Compound & Symmetry & System & Functional & Remark & Formation energy from the elements [eV atom⁻¹] \\
\hline
CdCrO$_6$I & #163 & FM & DFT (r2SCAN) & doubtful & -1.27 \\